Relaxed structures from a DFT study of the reaction SiH3* → SiH2* + H* (decomposition of an adsorbed fragment; the group's H moves to a surface Ge atom that is three or more bonds from its site, and its Si atom bonds to a surface Ge atom that is two bonds from its site) at the two atoms of one dimer (Ge-SiH3 and Sn-H) on otherwise clean Ge(001)-2×1

They can include metastable forms and reference structures, such as a clean host or a free molecule. Learned potentials proposed many of the starting structures, and made any amorphous part.

A slab (Ge111H36SiSn), relaxed in r2SCAN+rVV10 with the first 64 atoms held:
149
Lattice="16.001 0 0 0 16.001 0 0 0 25" pbc="T T F"
H 2 0.829 6
H 6 0.829 6
H 10.001 0.829 6
H 14.001 0.829 6
H 2 3.171 6
H 6 3.171 6
H 10.001 3.171 6
H 14.001 3.171 6
H 2 4.829 6
H 6 4.829 6
H 10.001 4.829 6
H 14.001 4.829 6
H 2 7.171 6
H 6 7.171 6
H 10.001 7.171 6
H 14.001 7.171 6
H 2 8.83 6
H 6 8.83 6
H 10.001 8.83 6
H 14.001 8.83 6
H 2 11.172 6
H 6 11.172 6
H 10.001 11.172 6
H 14.001 11.172 6
H 2 12.83 6
H 6 12.83 6
H 10.001 12.83 6
H 14.001 12.83 6
H 2 15.172 6
H 6 15.172 6
H 10.001 15.172 6
H 14.001 15.172 6
Ge 2 2 7
Ge 6 2 7
Ge 10.001 2 7
Ge 14.001 2 7
Ge 2 6 7
Ge 6 6 7
Ge 10.001 6 7
Ge 14.001 6 7
Ge 2 10.001 7
Ge 6 10.001 7
Ge 10.001 10.001 7
Ge 14.001 10.001 7
Ge 2 14.001 7
Ge 6 14.001 7
Ge 10.001 14.001 7
Ge 14.001 14.001 7
Ge 0 2 8.414
Ge 4 2 8.414
Ge 8.001 2 8.414
Ge 12.001 2 8.414
Ge 0 6 8.414
Ge 4 6 8.414
Ge 8.001 6 8.414
Ge 12.001 6 8.414
Ge 0 10.001 8.414
Ge 4 10.001 8.414
Ge 8.001 10.001 8.414
Ge 12.001 10.001 8.414
Ge 0 14.001 8.414
Ge 4 14.001 8.414
Ge 8.001 14.001 8.414
Ge 12.001 14.001 8.414
Ge 4.065 0 9.823
Ge 7.991 0 9.826
Ge 12.066 0 9.824
Ge 15.99 0 9.825
Ge 4.017 3.999 9.824
Ge 7.944 3.999 9.827
Ge 12.009 3.997 9.823
Ge 15.946 3.997 9.819
Ge 4.064 8 9.825
Ge 7.981 8.001 9.824
Ge 12.047 8 9.823
Ge 15.986 8.001 9.828
Ge 4.017 12.001 9.824
Ge 7.944 12.002 9.827
Ge 12.01 12.003 9.823
Ge 15.945 12.004 9.819
Ge 2.034 0.001 11.145
Ge 10.038 -0.001 11.15
Ge 1.972 4.001 11.144
Ge 2.032 8.002 11.146
Ge 1.972 12.001 11.144
Ge 9.973 4.01 11.157
Ge 10.019 8 11.15
Ge 9.974 11.988 11.156
Ge 6.031 0 11.329
Ge 14.033 0 11.33
Ge 5.973 4.004 11.328
Ge 13.976 3.987 11.311
Ge 6.027 8.001 11.336
Ge 14.015 8.001 11.322
Ge 5.973 11.998 11.329
Ge 13.975 12.015 11.311
Ge 2.001 2.001 12.534
Ge 9.998 2.001 12.541
Ge 2.001 6 12.535
Ge 9.962 6.007 12.534
Ge 2.001 10.002 12.536
Ge 9.961 9.993 12.535
Ge 2.002 14.001 12.531
Ge 9.997 13.996 12.539
Ge 5.997 2.001 12.786
Ge 14.004 1.999 12.791
Ge 6.011 5.994 12.796
Ge 14.021 5.984 12.762
Ge 6.011 10.008 12.795
Ge 14.02 10.018 12.761
Ge 5.997 14.001 12.788
Ge 14.004 14.003 12.792
Ge 11.921 1.834 14.138
Ge 3.913 1.874 14.13
Ge 0.089 2.127 14.13
Ge 8.079 2.127 14.132
Ge 0.087 5.863 14.128
Ge 8.101 5.91 14.124
Ge 11.921 5.956 14.061
Ge 3.917 6.132 14.124
Ge 3.919 9.873 14.125
Ge 11.92 10.049 14.062
Ge 0.085 10.135 14.128
Ge 8.1 10.091 14.125
Ge 0.091 13.87 14.128
Ge 8.081 13.875 14.131
Ge 3.912 14.13 14.128
Ge 11.92 14.172 14.137
Ge 8.983 0.002 14.924
Ge 10.952 3.907 14.921
Ge 3.016 4.006 14.917
Ge 0.976 7.999 14.903
Ge 3.015 11.999 14.916
Ge 10.952 12.098 14.922
Ge 0.989 15.999 14.915
Ge 8.503 8.001 15.365
Sn 11.165 8.002 15.528
Ge 3.378 0.001 15.74
Ge 0.624 3.997 15.746
Ge 8.575 4.012 15.73
Ge 3.361 8.002 15.735
Ge 0.624 12.002 15.745
Ge 8.574 11.989 15.733
Ge 11.378 0.002 15.76
H 11.853 8.001 17.107
H 6.178 7.998 17.575
Si 7.664 7.996 17.588
H 8.141 6.784 18.3
H 8.144 9.203 18.306

A slab (Ge111H36SiSn), relaxed in r2SCAN+rVV10 with the first 64 atoms held:
149
Lattice="16.001 0 0 0 16.001 0 0 0 25" pbc="T T F"
H 2 0.829 6
H 6 0.829 6
H 10.001 0.829 6
H 14.001 0.829 6
H 2 3.171 6
H 6 3.171 6
H 10.001 3.171 6
H 14.001 3.171 6
H 2 4.829 6
H 6 4.829 6
H 10.001 4.829 6
H 14.001 4.829 6
H 2 7.171 6
H 6 7.171 6
H 10.001 7.171 6
H 14.001 7.171 6
H 2 8.83 6
H 6 8.83 6
H 10.001 8.83 6
H 14.001 8.83 6
H 2 11.172 6
H 6 11.172 6
H 10.001 11.172 6
H 14.001 11.172 6
H 2 12.83 6
H 6 12.83 6
H 10.001 12.83 6
H 14.001 12.83 6
H 2 15.172 6
H 6 15.172 6
H 10.001 15.172 6
H 14.001 15.172 6
Ge 2 2 7
Ge 6 2 7
Ge 10.001 2 7
Ge 14.001 2 7
Ge 2 6 7
Ge 6 6 7
Ge 10.001 6 7
Ge 14.001 6 7
Ge 2 10.001 7
Ge 6 10.001 7
Ge 10.001 10.001 7
Ge 14.001 10.001 7
Ge 2 14.001 7
Ge 6 14.001 7
Ge 10.001 14.001 7
Ge 14.001 14.001 7
Ge 0 2 8.414
Ge 4 2 8.414
Ge 8.001 2 8.414
Ge 12.001 2 8.414
Ge 0 6 8.414
Ge 4 6 8.414
Ge 8.001 6 8.414
Ge 12.001 6 8.414
Ge 0 10.001 8.414
Ge 4 10.001 8.414
Ge 8.001 10.001 8.414
Ge 12.001 10.001 8.414
Ge 0 14.001 8.414
Ge 4 14.001 8.414
Ge 8.001 14.001 8.414
Ge 12.001 14.001 8.414
Ge 4.066 0 9.822
Ge 7.991 0 9.826
Ge 12.066 0 9.823
Ge 15.989 0 9.825
Ge 4.016 3.999 9.824
Ge 7.943 3.999 9.826
Ge 12.009 3.997 9.823
Ge 15.944 3.997 9.818
Ge 4.065 8 9.825
Ge 7.981 8.001 9.824
Ge 12.047 8 9.823
Ge 15.986 8.001 9.828
Ge 4.016 12.001 9.824
Ge 7.943 12.002 9.826
Ge 12.009 12.003 9.822
Ge 15.944 12.004 9.818
Ge 2.035 0.001 11.143
Ge 10.038 0 11.149
Ge 1.97 4.001 11.143
Ge 2.032 8.002 11.147
Ge 10.02 8.001 11.15
Ge 1.97 12.001 11.144
Ge 9.972 4.011 11.156
Ge 9.973 11.988 11.155
Ge 6.031 0 11.329
Ge 14.032 0 11.33
Ge 5.971 4.004 11.328
Ge 13.974 3.988 11.312
Ge 6.027 8.001 11.336
Ge 14.015 8.001 11.323
Ge 5.972 11.998 11.328
Ge 13.974 12.014 11.312
Ge 2 2.001 12.533
Ge 9.996 2.002 12.541
Ge 2 6 12.535
Ge 9.961 6.007 12.534
Ge 2.001 10.003 12.537
Ge 9.961 9.994 12.535
Ge 2 14.002 12.531
Ge 9.996 13.996 12.538
Ge 5.995 2.001 12.786
Ge 14.002 1.999 12.791
Ge 6.01 5.994 12.796
Ge 14.019 5.985 12.763
Ge 6.01 10.008 12.795
Ge 14.019 10.017 12.762
Ge 5.996 14.001 12.787
Ge 14.002 14.002 12.793
Ge 11.92 1.831 14.138
Ge 3.912 1.873 14.128
Ge 0.088 2.128 14.129
Ge 8.076 2.127 14.133
Ge 0.085 5.862 14.128
Ge 8.1 5.911 14.123
Ge 11.919 5.956 14.063
Ge 3.917 6.131 14.126
Ge 3.919 9.872 14.127
Ge 11.919 10.047 14.064
Ge 0.085 10.135 14.129
Ge 8.099 10.091 14.123
Ge 0.089 13.87 14.128
Ge 8.078 13.875 14.131
Ge 3.911 14.129 14.127
Ge 11.917 14.172 14.136
Ge 8.98 0.002 14.925
Ge 10.95 3.906 14.922
Ge 3.015 4.004 14.915
Ge 0.974 7.999 14.905
Ge 3.015 11.998 14.916
Ge 10.949 12.097 14.922
Ge 0.988 15.999 14.914
Ge 8.498 8.001 15.363
Sn 11.16 8.002 15.53
Ge 3.378 0 15.741
Ge 0.622 3.996 15.746
Ge 8.572 4.014 15.732
Ge 3.361 8.001 15.735
Ge 0.622 12.003 15.746
Ge 8.571 11.989 15.733
Ge 11.375 0.001 15.76
H 11.849 8.002 17.108
H 6.138 7.997 17.533
Si 7.624 8 17.573
H 8.094 6.792 18.297
H 8.089 9.213 18.294

A slab (Ge111H36SiSn), relaxed in r2SCAN+rVV10 with the first 64 atoms held:
149
Lattice="16.001 0 0 0 16.001 0 0 0 25" pbc="T T F"
H 2 0.829 6
H 6 0.829 6
H 10.001 0.829 6
H 14.001 0.829 6
H 2 3.171 6
H 6 3.171 6
H 10.001 3.171 6
H 14.001 3.171 6
H 2 4.829 6
H 6 4.829 6
H 10.001 4.829 6
H 14.001 4.829 6
H 2 7.171 6
H 6 7.171 6
H 10.001 7.171 6
H 14.001 7.171 6
H 2 8.83 6
H 6 8.83 6
H 10.001 8.83 6
H 14.001 8.83 6
H 2 11.172 6
H 6 11.172 6
H 10.001 11.172 6
H 14.001 11.172 6
H 2 12.83 6
H 6 12.83 6
H 10.001 12.83 6
H 14.001 12.83 6
H 2 15.172 6
H 6 15.172 6
H 10.001 15.172 6
H 14.001 15.172 6
Ge 2 2 7
Ge 6 2 7
Ge 10.001 2 7
Ge 14.001 2 7
Ge 2 6 7
Ge 6 6 7
Ge 10.001 6 7
Ge 14.001 6 7
Ge 2 10.001 7
Ge 6 10.001 7
Ge 10.001 10.001 7
Ge 14.001 10.001 7
Ge 2 14.001 7
Ge 6 14.001 7
Ge 10.001 14.001 7
Ge 14.001 14.001 7
Ge 0 2 8.414
Ge 4 2 8.414
Ge 8.001 2 8.414
Ge 12.001 2 8.414
Ge 0 6 8.414
Ge 4 6 8.414
Ge 8.001 6 8.414
Ge 12.001 6 8.414
Ge 0 10.001 8.414
Ge 4 10.001 8.414
Ge 8.001 10.001 8.414
Ge 12.001 10.001 8.414
Ge 0 14.001 8.414
Ge 4 14.001 8.414
Ge 8.001 14.001 8.414
Ge 12.001 14.001 8.414
Ge 4.048 0.005 9.826
Ge 7.963 0.003 9.821
Ge 12.028 0.009 9.843
Ge 15.964 0.002 9.831
Ge 4.01 3.995 9.811
Ge 7.954 3.985 9.83
Ge 12.054 3.973 9.816
Ge 15.965 4 9.805
Ge 4.054 8.009 9.811
Ge 7.996 8.004 9.825
Ge 12.075 8.017 9.812
Ge 15.979 8.004 9.836
Ge 4.016 11.996 9.831
Ge 7.952 12.003 9.837
Ge 12.002 11.996 9.844
Ge 15.942 11.999 9.813
Ge 2.013 0 11.143
Ge 1.978 4.006 11.146
Ge 10.013 3.979 11.13
Ge 2.033 8.003 11.144
Ge 10.053 8.047 11.12
Ge 1.965 11.999 11.144
Ge 9.979 0.009 11.173
Ge 9.963 11.928 11.202
Ge 6.017 0.012 11.337
Ge 13.998 0.007 11.347
Ge 5.965 4.003 11.298
Ge 14.018 4.015 11.303
Ge 6.017 8.024 11.299
Ge 14.017 8.015 11.347
Ge 5.981 11.984 11.336
Ge 13.986 11.987 11.315
Ge 10.163 6.009 12.384
Ge 1.987 2.001 12.528
Ge 2.031 6.005 12.539
Ge 1.989 10.001 12.539
Ge 1.987 14.002 12.531
Ge 9.987 14.001 12.527
Ge 9.944 1.967 12.647
Ge 9.981 9.95 12.635
Ge 6 6.01 12.711
Ge 5.963 2.032 12.796
Ge 14.011 2.033 12.782
Ge 14.02 5.994 12.776
Ge 6.011 9.991 12.819
Ge 13.959 10.017 12.815
Ge 5.956 13.997 12.772
Ge 14 13.987 12.774
Ge 8.211 6.038 13.743
Ge 3.884 1.884 14.126
Ge 0.085 2.151 14.131
Ge 11.94 2.243 14.146
Ge 11.933 5.843 14.066
Ge 0.103 5.881 14.113
Ge 3.957 6.142 14.132
Ge 3.909 9.872 14.125
Ge 0.066 10.137 14.127
Ge 11.912 13.825 14.098
Ge 0.075 13.869 14.125
Ge 8.049 13.908 14.08
Ge 3.889 14.13 14.131
Ge 8.073 9.951 14.224
Ge 11.879 10.191 14.161
Ge 7.972 2.262 14.265
Ge 0.964 0.005 14.904
Ge 11.297 0.037 14.876
Ge 8.818 0.067 14.92
Ge 3.022 4.026 14.915
Ge 0.986 8.012 14.911
Ge 3.001 11.995 14.918
Ge 8.864 4.335 15.39
Ge 8.641 7.785 15.407
Ge 8.865 11.984 15.424
Sn 11.317 7.972 15.458
Ge 3.357 0.008 15.738
Ge 0.63 4.023 15.743
Ge 3.383 8.008 15.742
Ge 0.611 12.001 15.743
Ge 11.413 4.085 15.752
Ge 11.417 12.041 15.79
H 6.321 5.908 16.674
H 8.121 12.097 16.774
Si 7.8 6 16.859
H 11.876 7.89 17.088
H 8.085 6.023 18.322

A slab (Ge111H36SiSn), relaxed in r2SCAN+rVV10 with the first 64 atoms held:
149
Lattice="16.001 0 0 0 16.001 0 0 0 25" pbc="T T F"
H 2 0.829 6
H 6 0.829 6
H 10.001 0.829 6
H 14.001 0.829 6
H 2 3.171 6
H 6 3.171 6
H 10.001 3.171 6
H 14.001 3.171 6
H 2 4.829 6
H 6 4.829 6
H 10.001 4.829 6
H 14.001 4.829 6
H 2 7.171 6
H 6 7.171 6
H 10.001 7.171 6
H 14.001 7.171 6
H 2 8.83 6
H 6 8.83 6
H 10.001 8.83 6
H 14.001 8.83 6
H 2 11.172 6
H 6 11.172 6
H 10.001 11.172 6
H 14.001 11.172 6
H 2 12.83 6
H 6 12.83 6
H 10.001 12.83 6
H 14.001 12.83 6
H 2 15.172 6
H 6 15.172 6
H 10.001 15.172 6
H 14.001 15.172 6
Ge 2 2 7
Ge 6 2 7
Ge 10.001 2 7
Ge 14.001 2 7
Ge 2 6 7
Ge 6 6 7
Ge 10.001 6 7
Ge 14.001 6 7
Ge 2 10.001 7
Ge 6 10.001 7
Ge 10.001 10.001 7
Ge 14.001 10.001 7
Ge 2 14.001 7
Ge 6 14.001 7
Ge 10.001 14.001 7
Ge 14.001 14.001 7
Ge 0 2 8.414
Ge 4 2 8.414
Ge 8.001 2 8.414
Ge 12.001 2 8.414
Ge 0 6 8.414
Ge 4 6 8.414
Ge 8.001 6 8.414
Ge 12.001 6 8.414
Ge 0 10.001 8.414
Ge 4 10.001 8.414
Ge 8.001 10.001 8.414
Ge 12.001 10.001 8.414
Ge 0 14.001 8.414
Ge 4 14.001 8.414
Ge 8.001 14.001 8.414
Ge 12.001 14.001 8.414
Ge 4.07 0.004 9.835
Ge 7.998 0.001 9.834
Ge 12.027 0.009 9.848
Ge 15.965 0.003 9.84
Ge 4.015 3.994 9.82
Ge 7.965 3.995 9.81
Ge 12.025 3.981 9.805
Ge 15.935 3.996 9.819
Ge 4.062 8.008 9.809
Ge 8.003 8.004 9.819
Ge 12.065 8.016 9.804
Ge 15.97 8.001 9.825
Ge 4.032 11.997 9.836
Ge 7.957 12.001 9.829
Ge 11.985 11.994 9.834
Ge 15.931 12.003 9.82
Ge 2.029 0.002 11.145
Ge 1.965 3.99 11.141
Ge 9.996 3.951 11.121
Ge 2.027 7.998 11.121
Ge 10.053 8.022 11.129
Ge 1.967 12.013 11.136
Ge 10.003 0.033 11.218
Ge 9.957 11.958 11.205
Ge 6.045 0.01 11.344
Ge 5.986 3.971 11.288
Ge 13.976 3.972 11.316
Ge 6.025 8.023 11.297
Ge 14.011 7.993 11.33
Ge 6 12.006 11.343
Ge 13.959 12.022 11.313
Ge 14 0.026 11.354
Ge 10.162 5.982 12.381
Ge 1.981 2 12.548
Ge 2.033 6.009 12.517
Ge 1.996 9.994 12.505
Ge 1.991 13.999 12.543
Ge 9.987 2.038 12.638
Ge 9.934 9.95 12.611
Ge 9.988 13.988 12.551
Ge 6.059 5.989 12.676
Ge 6.037 2.018 12.817
Ge 13.904 2.012 12.845
Ge 13.974 5.973 12.76
Ge 6.078 9.999 12.803
Ge 13.971 10.021 12.755
Ge 6.031 14.01 12.808
Ge 13.968 14.011 12.794
Ge 8.232 6.007 13.77
Ge 3.947 10.012 14.046
Ge 3.926 1.863 14.115
Ge 0.041 2.125 14.119
Ge 0.07 5.821 14.071
Ge 11.916 5.764 14.08
Ge 4 6.002 14.06
Ge 11.906 10.025 14.115
Ge 0.06 10.165 14.083
Ge 0.063 13.891 14.122
Ge 3.93 14.163 14.127
Ge 11.825 2.074 14.237
Ge 8.108 13.897 14.166
Ge 11.899 14.189 14.159
Ge 8.057 2.186 14.288
Ge 8.092 10.019 14.281
Ge 0.969 0.015 14.918
Ge 3 3.952 14.939
Ge 0.769 7.989 14.901
Ge 2.982 12.074 14.935
Ge 10.957 12.095 14.943
Ge 9.036 0.036 14.983
Ge 3.246 8.005 15.262
Ge 8.886 4.297 15.419
Ge 8.571 7.792 15.405
Sn 11.245 7.878 15.484
Ge 3.365 0.016 15.74
Ge 11.408 0.077 15.721
Ge 0.599 3.995 15.732
Ge 0.586 12.01 15.732
Ge 11.44 4.017 15.793
Ge 8.589 12.007 15.791
H 6.311 5.881 16.661
H 3.609 8.007 16.755
Si 7.791 5.97 16.859
H 11.879 7.945 17.085
H 8.042 6.037 18.329

A slab (Ge111H36SiSn), relaxed in r2SCAN+rVV10 with the first 64 atoms held:
149
Lattice="16.001 0 0 0 16.001 0 0 0 25" pbc="T T F"
H 2 0.829 6
H 6 0.829 6
H 10.001 0.829 6
H 14.001 0.829 6
H 2 3.171 6
H 6 3.171 6
H 10.001 3.171 6
H 14.001 3.171 6
H 2 4.829 6
H 6 4.829 6
H 10.001 4.829 6
H 14.001 4.829 6
H 2 7.171 6
H 6 7.171 6
H 10.001 7.171 6
H 14.001 7.171 6
H 2 8.83 6
H 6 8.83 6
H 10.001 8.83 6
H 14.001 8.83 6
H 2 11.172 6
H 6 11.172 6
H 10.001 11.172 6
H 14.001 11.172 6
H 2 12.83 6
H 6 12.83 6
H 10.001 12.83 6
H 14.001 12.83 6
H 2 15.172 6
H 6 15.172 6
H 10.001 15.172 6
H 14.001 15.172 6
Ge 2 2 7
Ge 6 2 7
Ge 10.001 2 7
Ge 14.001 2 7
Ge 2 6 7
Ge 6 6 7
Ge 10.001 6 7
Ge 14.001 6 7
Ge 2 10.001 7
Ge 6 10.001 7
Ge 10.001 10.001 7
Ge 14.001 10.001 7
Ge 2 14.001 7
Ge 6 14.001 7
Ge 10.001 14.001 7
Ge 14.001 14.001 7
Ge 0 2 8.414
Ge 4 2 8.414
Ge 8.001 2 8.414
Ge 12.001 2 8.414
Ge 0 6 8.414
Ge 4 6 8.414
Ge 8.001 6 8.414
Ge 12.001 6 8.414
Ge 0 10.001 8.414
Ge 4 10.001 8.414
Ge 8.001 10.001 8.414
Ge 12.001 10.001 8.414
Ge 0 14.001 8.414
Ge 4 14.001 8.414
Ge 8.001 14.001 8.414
Ge 12.001 14.001 8.414
Ge 4.066 0 9.823
Ge 12.063 -0.001 9.832
Ge 15.981 0.003 9.831
Ge 4.008 3.995 9.818
Ge 7.967 4.005 9.83
Ge 12.011 4.007 9.838
Ge 15.946 3.994 9.812
Ge 4.053 8.001 9.816
Ge 7.979 8 9.817
Ge 12.055 8 9.829
Ge 15.978 7.999 9.826
Ge 4.013 12.006 9.815
Ge 7.954 12 9.829
Ge 12.01 11.995 9.832
Ge 15.954 12.009 9.807
Ge 7.999 15.996 9.828
Ge 2.034 0.004 11.141
Ge 1.967 3.995 11.143
Ge 2.025 8 11.14
Ge 10.009 7.973 11.15
Ge 1.974 12.006 11.14
Ge 10.037 0.006 11.166
Ge 9.976 4.012 11.2
Ge 9.972 11.97 11.189
Ge 6.037 -0.001 11.324
Ge 14.027 0.025 11.346
Ge 5.976 3.977 11.295
Ge 13.992 3.969 11.31
Ge 6.021 8.002 11.312
Ge 14.018 7.988 11.337
Ge 5.969 12.026 11.307
Ge 13.994 12.033 11.294
Ge 2 1.998 12.541
Ge 2.005 6 12.526
Ge 2.003 10.003 12.523
Ge 2.006 14.005 12.528
Ge 10.057 1.998 12.56
Ge 10.066 6.042 12.595
Ge 10.009 9.93 12.563
Ge 10.009 13.987 12.558
Ge 5.975 5.972 12.73
Ge 5.976 10.027 12.737
Ge 14.046 10.042 12.724
Ge 6.008 1.997 12.782
Ge 13.95 2.007 12.833
Ge 14.01 5.956 12.761
Ge 6.006 14.009 12.796
Ge 14.016 14.013 12.785
Ge 11.973 10.084 14.048
Ge 3.924 1.869 14.128
Ge 0.071 2.138 14.123
Ge 8.107 2.06 14.105
Ge 11.963 5.775 14.126
Ge 0.088 5.857 14.114
Ge 8.054 5.886 14.065
Ge 3.92 6.118 14.111
Ge 3.917 9.88 14.108
Ge 0.096 10.138 14.119
Ge 8.043 10.174 14.09
Ge 0.099 13.882 14.124
Ge 8.093 13.888 14.148
Ge 3.917 14.138 14.126
Ge 11.865 2.058 14.195
Ge 11.949 14.22 14.153
Ge 0.987 0.017 14.913
Ge 3.017 3.994 14.913
Ge 0.983 7.993 14.892
Ge 3.018 12.007 14.907
Ge 10.992 12.138 14.921
Ge 9.064 15.987 14.942
Ge 8.287 8.018 15.156
Ge 8.919 3.992 15.411
Sn 12.012 7.962 15.581
Ge 3.38 0.004 15.742
Ge 11.437 0.093 15.721
Ge 0.627 3.999 15.74
Ge 3.391 8.001 15.718
Ge 0.628 12.006 15.737
Ge 8.605 12.004 15.742
Ge 11.463 3.96 15.779
H 8.124 4 16.736
H 13.353 8.081 16.667
Si 9.801 8 16.958
H 9.671 6.769 17.78
H 9.673 9.217 17.803

A slab (Ge111H36SiSn), relaxed in r2SCAN+rVV10 with the first 64 atoms held:
149
Lattice="16.001 0 0 0 16.001 0 0 0 25" pbc="T T F"
H 2 0.829 6
H 6 0.829 6
H 10.001 0.829 6
H 14.001 0.829 6
H 2 3.171 6
H 6 3.171 6
H 10.001 3.171 6
H 14.001 3.171 6
H 2 4.829 6
H 6 4.829 6
H 10.001 4.829 6
H 14.001 4.829 6
H 2 7.171 6
H 6 7.171 6
H 10.001 7.171 6
H 14.001 7.171 6
H 2 8.83 6
H 6 8.83 6
H 10.001 8.83 6
H 14.001 8.83 6
H 2 11.172 6
H 6 11.172 6
H 10.001 11.172 6
H 14.001 11.172 6
H 2 12.83 6
H 6 12.83 6
H 10.001 12.83 6
H 14.001 12.83 6
H 2 15.172 6
H 6 15.172 6
H 10.001 15.172 6
H 14.001 15.172 6
Ge 2 2 7
Ge 6 2 7
Ge 10.001 2 7
Ge 14.001 2 7
Ge 2 6 7
Ge 6 6 7
Ge 10.001 6 7
Ge 14.001 6 7
Ge 2 10.001 7
Ge 6 10.001 7
Ge 10.001 10.001 7
Ge 14.001 10.001 7
Ge 2 14.001 7
Ge 6 14.001 7
Ge 10.001 14.001 7
Ge 14.001 14.001 7
Ge 0 2 8.414
Ge 4 2 8.414
Ge 8.001 2 8.414
Ge 12.001 2 8.414
Ge 0 6 8.414
Ge 4 6 8.414
Ge 8.001 6 8.414
Ge 12.001 6 8.414
Ge 0 10.001 8.414
Ge 4 10.001 8.414
Ge 8.001 10.001 8.414
Ge 12.001 10.001 8.414
Ge 0 14.001 8.414
Ge 4 14.001 8.414
Ge 8.001 14.001 8.414
Ge 12.001 14.001 8.414
Ge 7.983 0.002 9.829
Ge 4.02 4.002 9.834
Ge 7.944 4.002 9.835
Ge 11.989 4.006 9.842
Ge 15.937 3.997 9.821
Ge 4.056 7.992 9.812
Ge 7.987 7.996 9.816
Ge 12.075 7.985 9.804
Ge 15.99 7.999 9.825
Ge 4.01 12.008 9.815
Ge 7.956 12.004 9.815
Ge 12.04 12.018 9.804
Ge 15.951 12.007 9.817
Ge 4.06 15.998 9.83
Ge 12.037 15.994 9.844
Ge 15.972 15.999 9.832
Ge 2.023 0 11.144
Ge 1.966 3.998 11.144
Ge 2.035 8 11.145
Ge 10.047 7.965 11.106
Ge 1.974 12.001 11.147
Ge 10.005 12.04 11.107
Ge 9.949 4.041 11.206
Ge 10 15.987 11.189
Ge 13.966 3.988 11.322
Ge 6.017 7.976 11.304
Ge 14.028 7.997 11.323
Ge 5.973 12.014 11.295
Ge 13.991 12.022 11.315
Ge 6.033 15.999 11.342
Ge 14.01 15.986 11.347
Ge 5.982 4.009 11.351
Ge 10.137 10 12.362
Ge 1.993 1.999 12.536
Ge 1.99 5.998 12.532
Ge 2.032 10 12.537
Ge 1.986 14.002 12.535
Ge 9.985 2.008 12.562
Ge 9.925 6.053 12.61
Ge 9.976 13.98 12.586
Ge 5.991 10.002 12.698
Ge 14.054 10.016 12.75
Ge 5.993 1.999 12.805
Ge 13.992 1.994 12.799
Ge 6.011 6.01 12.829
Ge 14.01 5.987 12.776
Ge 5.988 13.985 12.802
Ge 13.961 13.993 12.828
Ge 8.196 9.984 13.741
Ge 11.948 10.062 14.003
Ge 3.903 1.869 14.135
Ge 0.081 2.12 14.133
Ge 0.083 5.863 14.135
Ge 11.913 5.956 14.096
Ge 3.903 6.129 14.122
Ge 3.957 9.869 14.129
Ge 0.113 10.127 14.121
Ge 0.073 13.859 14.135
Ge 3.899 14.129 14.127
Ge 11.912 1.818 14.157
Ge 8.075 2.133 14.16
Ge 8.047 13.883 14.213
Ge 11.842 14.078 14.158
Ge 8.062 5.984 14.26
Ge 10.949 3.902 14.943
Ge 3.006 4.001 14.919
Ge 0.993 7.995 14.914
Ge 3.029 11.99 14.914
Ge 0.977 15.989 14.919
Ge 9.017 0.014 14.988
Ge 11.256 11.994 15.309
Ge 8.555 8.216 15.396
Ge 8.76 11.744 15.353
Sn 11.217 8.059 15.51
Ge 0.616 3.991 15.747
Ge 3.389 7.998 15.738
Ge 0.638 11.99 15.744
Ge 3.369 15.997 15.746
Ge 8.582 4.014 15.786
Ge 11.404 15.96 15.763
H 6.354 10.163 16.732
H 11.788 11.896 16.752
Si 7.836 10.046 16.867
H 11.889 8.088 17.095
H 8.172 10.041 18.319
